DFT results

Crystal	Symmetry	Case	Method	Remark	Result
the gas-phase dissociative ionization e⁻ + IrCp(NCMe) → Ir(NCMe)⁺ + Cp + 2 e⁻	-	NCMe: acetonitrile	ωB97M-V//ωB97X-D3(BJ)	not checked against measurements	reaction threshold energy from thermochemistry at 0 K 11.37 eV
Ni on the Al sublattice at the Σ7 (321)[1̄11] symmetric tilt GB of CsCl-ordered RuAl	-	substituting for Al 2.8 Å from the boundary plane, one solute atom per 1.00 nm²	r²SCAN	not checked against measurements	solute binding energy relative to a substitutional site in bulk RuAl, negative if bound -0.03 eV
Si₂Ge≡Si• defect at a HfO₂/SiO₂ dielectric on Si₀.₇₅Ge₀.₂₅(001) pseudomorphic to Si	-	0.4 Å into the Si0.75Ge0.25 from interface 1, the upper (001) face of Si0.75Ge0.25 against SiO2, total charge 0, reaction: Si-H + HF → Si-F + H2	HSE06	one path at one site in one model; not checked against measurements	E_TS − E_FS 2.51 eV
wet chemical oxidation of the Al-As bond in AlAs (cluster model AlCl₂(H₂O)-AsH₂) by aqueous Br₂	-	3 further explicit waters, etchant at 1 mol/L, multistep oxidation	ωB97M-V/SMD//B3LYP-D4	this method missed its lab check; rough, as its top isn't a saddle; the metal has fewer neighbors than in many solids, so may react far more easily than its film; the metal may hold too few waters; ωB97M-V's barriers on metals are below measured ones	ΔG‡ component at 25 °C from the electronic energy in vacuum 37.4 kJ/mol; implicit solvation term in ΔG‡ (25 °C) -21.2 kJ/mol; ZPE part of the Gibbs barrier (25 °C) -5.0 kJ/mol; thermal enthalpy term in the activation free energy at 25 °C -0.4 kJ/mol; activation entropy term −TΔS‡ at 25 °C -2.5 kJ/mol
substitutional N on an O site near the amorphous Al₂O₃/amorphous InGaZnO₄ interface	-	0.4 Å into the amorphous Al2O3 from interface 2, at a site bonded to 2 Al + 2 In	TASK	one site in one model; includes a wider rearrangement of the stack; the same calculation in HSE06 missed its lab check	Hubbard U of the defect level, U_eff, with q = +1 as the middle charge state 0.77 eV; Hubbard U of the defect level, U_eff, with q = 0 as the middle charge state -0.32 eV
bare Cu(111) surface	-	band of the C-O stretch of CO bonded to Mo (the lower in wavenumber of 2 such; 4 modes per cell) at the reacting site after the step Mo(CO)6 → Mo(CO)5* + CO*, 0.9 nm² cell	PBEsol	not checked against measurements; the product may have lower forms	I_IR per cell (E ⊥ surface) 3.8 km/mol
pristine Ir(111)	-	surface Ir atom (bonded to 9 Ir, and to In of the adsorbate; level with the adsorbate-free surface's top heavy atom) beside intact adsorbed InCl3, coverage 0.98 per nm²	r2SCAN ΔSCF on r2SCAN+rVV10 geometries	its lab check passed, but had no case like this; at best metastable, as a reacted form is lower	binding energy of the Ir 4f7/2 photoemission line (zero at the Fermi level, calibrated using one measured line) 60.44 eV; binding energy offset of the iridium 4f7/2 photoemission peak from the substrate's own peak -0.36 eV; Ir 4f7/2 XPS shift due to initial-state effects, measured from the substrate's own peak -0.49 eV; final-state (screening) contribution to the Ir 4f7/2 binding energy shift from the substrate line 0.13 eV
non-crystalline In–Ga–Zn oxide with [In]:[Ga]:[Zn] = 2:3:1	-	O atom (bonded to 2 Ga and 1 Zn; 2.92 Å from the defect) at interstitial H (charge -1; as H on metal; nearest metals Zn at 1.6 Å, Zn at 1.8 Å, In at 2.6 Å, Ga at 3.1 Å and Ga at 3.4 Å)	HSE06 on r2SCAN geometries	such values missed their lab check; a learned potential made the glass; usually not the lowest form at this charge; includes a lasting rearrangement of the glass	¹⁷O quadrupole coupling constant (C_Q) 3.73 MHz
α-cristobalite SiO2(101) with 4.9 single silanols per nm²	-	band of the rock of CH3 bonded to C (mixed with the wag of CH2 bonded to C and Mo; the lower in wavenumber of 2 such; one mode per cell) at the reacting site after the step O-MoCl4* + BEt3 → O-MoEtCl3* + BEt2Cl (earlier: MoCl5 binds at O-H and loses Cl as HCl), 1.6 nm² cell	r2SCAN+rVV10	not checked against measurements; the product may have lower forms	I_IR per cell (E ⊥ surface) 46 km/mol
aqueous oxidation of the Si-Si bond of SiF3-SiH2CH3 (a cluster model of carbon-doped silicon) by peracetic acid	-	3 further explicit waters, etchant at 1 mol/L, multistep oxidation	ωB97M-V/C-PCM//B3LYP-D4	this method missed its lab check; the change with temperature is unreliable	log10(k_Eyring/s⁻¹) per bond at 80 °C with 1 mol/L etchant 1.3
bixbyite indium oxide	Ia3̄	gallium at the indium position next to magnesium at the indium position, charge 0, spin 1/2, on the In site with 6 O at a mean 2.18 Å and the In site with 6 O at a mean 2.19 Å, about C1 symmetry	r2SCAN on HSE06 geometries	a lower, rearranged state exists	net unpaired spin on all gallium atoms combined -0.01 electrons; net unpaired spin on all indium atoms combined -0.01 electrons; net unpaired spin on all magnesium atoms combined -0.01 electrons; net unpaired spin on all oxygen atoms combined 1.03 electrons
monoclinic gallium oxide	-	silicon at the gallium position next to zinc at the gallium position, charge +1, spin 1/2, on the Ga site with 4 O at a mean 1.84 Å and the Ga site with 4 O at a mean 1.84 Å, about C1 symmetry, nucleus: Zn with 4 O at 1.88 to 2.02 Å, part of the defect, 2.02 Å from the atom with the most spin	PBEsol on HSE06 geometries	the isotropic part lacks core polarization	isotropic hyperfine coupling constant of ⁶⁷Zn -11.1 MHz; axial component (A∥ − A_iso)/2 of the ⁶⁷Zn hyperfine tensor -2.09 MHz